First-principles data

| Compound | Method | Remark | Schottky barrier Φn [eV] | Schottky barrier Φp [eV] |
|---|---|---|---|---|
| I4/m Ti4O5(001) on Pm-3m CsPbF3(100) | r2SCAN+rVV10 with HSE06 band edges | this method failed a lab check: a barrier's change between two metals on one substrate | -0.353 | 3.11 |